HSE06 on r2SCAN geometries run on amorphous In-Zn oxide (In:Zn = 1:3), Zn atom (bonded to 4 O; 3.21 Å from the defect) at an O vacancy (charge +2; the missing O was bonded to 2 In and 2 Zn; nearest metals In at 1.6 Å, Zn at 2.8 Å, In at 2.8 Å, Zn at 3.2 Å and Zn at 3.2 Å) (remark: such values missed their lab check; a learned potential made the glass; includes a lasting rearrangement of the glass) finished: C_Q(⁶⁷Zn) = 13.8 MHz
HSE06 on r2SCAN geometries run on low-density a-InGaZnO₄ model with ρ = 4.75 g·cm⁻³, Zn atom (bonded to 4 O and 1 H; to 5 O without the defect; 1.92 Å from the defect) at an O vacancy holding two H (charge +2; as one H on metal and a hydroxyl; the missing O was bonded to 2 In, 1 Ga and 1 Zn; nearest metals Zn at 2.0 Å, Ga at 2.1 Å, In at 2.6 Å, In at 2.7 Å and Ga at 3.3 Å) (remark: such values missed their lab check; a learned potential made the glass) finished: C_Q(⁶⁷Zn) = -11.5 MHz
LAK on r2SCAN geometries run on amorphous In-Ga-Zn oxide (In:Ga:Zn = 1:1:4), Zn atom (bonded to 5 O; to 4 O without the defect; 3.38 Å from the defect) at interstitial H (charge -1; as a hydroxyl; nearest metals Zn at 2.2 Å, Zn at 2.3 Å, In at 2.5 Å, Zn at 2.7 Å and Zn at 2.9 Å) (remark: such values missed their lab check; a learned potential made the glass; metals trap two of the electrons, and in HSE06 such forms are almost never as stable as charge +1; includes a lasting rearrangement of the glass) finished: C_Q(⁶⁷Zn) = -12.4 MHz
LAK on r2SCAN geometries run on amorphous In-Ga-Zn-O (In:Ga:Zn = 5:1:6), Zn atom (bonded to 4 O; 3.78 Å from the defect) at an O vacancy (charge +2; the missing O was bonded to 1 In and 3 Zn; nearest metals Zn at 1.8 Å, Zn at 2.4 Å, Zn at 2.5 Å, Zn at 2.9 Å and In at 3.2 Å) (remark: such values missed their lab check; a learned potential made the glass) finished: C_Q(⁶⁷Zn) = 24.1 MHz
LAK on r2SCAN geometries run on amorphous GaZnO_x (Ga/Zn = 1/5), Zn atom (bonded to 4 O; 2.44 Å from the defect) at interstitial H (charge -1; as a hydroxyl; nearest metals Zn at 2.4 Å, Zn at 2.4 Å, Zn at 2.4 Å, Ga at 2.9 Å and Zn at 2.9 Å) (remark: such values missed their lab check; a learned potential made the glass; metals trap two of the electrons, and in HSE06 such forms are almost never as stable as charge +1) finished: C_Q(⁶⁷Zn) = 17.2 MHz
HSE06 on r2SCAN geometries run on amorphous In-Ga-Zn-O (In:Ga:Zn = 1:3:6), Zn atom (bonded to 4 O at 1.93 to 2.22 Å), defect-free, melt-quenched sample 4 (remark: such values missed their lab check; a learned potential made the glass) finished: C_Q(⁶⁷Zn) = 37.1 MHz
HSE06 on r2SCAN geometries run on amorphous InZnO_x (In/Zn = 1/5), Zn atom (bonded to 4 O; 2.65 Å from the defect) at interstitial H (charge +1; as a hydroxyl; nearest metals Zn at 2.4 Å, Zn at 2.5 Å, Zn at 2.5 Å, Zn at 2.6 Å and Zn at 2.7 Å) (remark: such values missed their lab check; a learned potential made the glass; includes a lasting rearrangement of the glass) finished: C_Q(⁶⁷Zn) = 29.6 MHz
DFT-r2SCAN run on amorphous In-Ga-Zn oxide (In:Ga:Zn = 1:2:1), Zn atom (bonded to 5 O at 2.01 to 2.10 Å), defect-free, quenched sample 3 (remark: such values missed their lab check; a learned potential made the glass) finished: C_Q(⁶⁷Zn) = 17.6 MHz, EFG tensor asymmetry = 0.20
LAK on r2SCAN geometries run on amorphous In-Ga-Zn-O (In:Ga:Zn = 1:1:2), Zn atom (bonded to 5 O at 2.01 to 2.18 Å), defect-free, melt-quenched sample 3 (remark: such values missed their lab check; a learned potential made the glass) finished: C_Q(⁶⁷Zn) = 15.6 MHz
LAK on r2SCAN geometries run on amorphous InZnO_x (In/Zn = 1/1), Zn atom (bonded to 4 O; 2.91 Å from the defect) at interstitial H (charge -1; as a hydroxyl; nearest metals In at 2.6 Å, In at 2.7 Å, In at 2.7 Å, Zn at 2.9 Å and Zn at 3.1 Å) (remark: such values missed their lab check; a learned potential made the glass; metals trap two of the electrons, and in HSE06 such forms are almost never as stable as charge +1; includes a lasting rearrangement of the glass) finished: C_Q(⁶⁷Zn) = 12.8 MHz
DFT-r2SCAN run on amorphous In-Ga-Zn oxide (In:Ga:Zn = 2:1:3), Zn atom (bonded to 4 O; 3.49 Å from the defect) at interstitial H (charge +1; as a hydroxyl; nearest metals Zn at 2.5 Å, Zn at 2.5 Å, In at 2.7 Å, Zn at 2.7 Å and In at 3.0 Å) (remark: such values missed their lab check; a learned potential made the glass) finished: C_Q(⁶⁷Zn) = -10.5 MHz, EFG tensor asymmetry = 0.87
r2SCAN with semicore states run on amorphous In-Ga-Zn-O (In:Ga:Zn = 2:1:1), Zn atom (bonded to 4 O at 1.89 to 2.25 Å), defect-free, melt-quenched sample 7 (remark: such values missed their lab check; a learned potential made the glass) finished: C_Q(⁶⁷Zn) = -34.4 MHz
DFT-r2SCAN run on amorphous In-Ga-Zn-O (In:Ga:Zn = 2:1:2), Zn atom (bonded to 4 O; to 5 O without the defect; 2.44 Å from the defect) at an O vacancy (charge +2; the missing O was bonded to 2 In, 1 Ga and 1 Zn; nearest metals Ga at 2.1 Å, Zn at 2.4 Å, In at 2.4 Å, In at 2.6 Å and Ga at 3.2 Å) (remark: such values missed their lab check; a learned potential made the glass) finished: C_Q(⁶⁷Zn) = 18.0 MHz, EFG tensor asymmetry = 0.27
DFT-r2SCAN run on amorphous GaZnO_x (Ga/Zn = 2/1), Zn atom (with a share of the trapped electrons; neighbours O at 1.93, 2.02 and 2.13 Å; nearest metal Ga at 2.35 Å; 3.72 Å from the defect) at interstitial H (charge -1; as a hydroxyl; nearest metals Ga at 2.4 Å, Zn at 2.4 Å, Ga at 2.7 Å, Ga at 2.9 Å and Ga at 2.9 Å) (remark: such values missed their lab check; a learned potential made the glass; metals trap two of the electrons, and in HSE06 such forms are almost never as stable as charge +1; includes a lasting rearrangement of the glass) finished: C_Q(⁶⁷Zn) = -20.7 MHz, EFG tensor asymmetry = 0.63
HSE06 on r2SCAN geometries run on amorphous In-Ga-Zn-O (In:Ga:Zn = 3:1:2), Zn atom (bonded to 4 O; 2.95 Å from the defect) at an O vacancy holding two H (charge 0; as two H on metals; the missing O was bonded to 2 In and 1 Ga; nearest metals In at 1.8 Å, Ga at 2.1 Å, In at 2.4 Å, Ga at 3.1 Å and Zn at 3.4 Å) (remark: such values missed their lab check; a learned potential made the glass; includes a lasting rearrangement of the glass) finished: C_Q(⁶⁷Zn) = 27.6 MHz
LAK on r2SCAN geometries run on amorphous In-Ga-Zn oxide (In:Ga:Zn = 1:3:2), Zn atom (with a share of the trapped electrons; neighbours O at 1.94 and 1.98 Å; nearest metal Ga at 2.43 Å; 1.22 Å from the defect) at an O vacancy holding one H (charge -1; as H on metal; the missing O was bonded to 2 Ga and 1 Zn; nearest metals Zn at 1.2 Å, Ga at 1.8 Å, Ga at 2.2 Å, Zn at 3.1 Å and Zn at 3.6 Å) (remark: such values missed their lab check; a learned potential made the glass; metals trap two of the electrons, and in HSE06 such forms are almost never as stable as charge +1; includes a lasting rearrangement of the glass) finished: C_Q(⁶⁷Zn) = 45.7 MHz, EFG tensor asymmetry = 0.25
DFT-r2SCAN run on amorphous In-Zn oxide (In:Zn = 1:2), Zn atom (bonded to 4 O; 2.23 Å from the defect) at an O vacancy (charge +2; the missing O was bonded to 1 In and 3 Zn; nearest metals Zn at 2.0 Å, Zn at 2.2 Å, In at 2.4 Å, Zn at 2.7 Å and Zn at 3.3 Å) (remark: such values missed their lab check; a learned potential made the glass; includes a lasting rearrangement of the glass) finished: C_Q(⁶⁷Zn) = 29.9 MHz, EFG tensor asymmetry = 0.88
LAK on r2SCAN geometries run on amorphous In-Ga-Zn-O (In:Ga:Zn = 4:2:3), Zn atom (neighbours O at 1.92, 2.01, 2.05, 2.12 and 2.32 Å; nearest metal Zn at 3.03 Å; 2.64 Å from the defect) at interstitial H (charge +1; as a hydroxyl; nearest metals Zn at 2.3 Å, Zn at 2.6 Å, Zn at 2.7 Å, In at 2.8 Å and In at 2.8 Å) (remark: such values missed their lab check; a learned potential made the glass) finished: C_Q(⁶⁷Zn) = 41.8 MHz, EFG tensor asymmetry = 0.46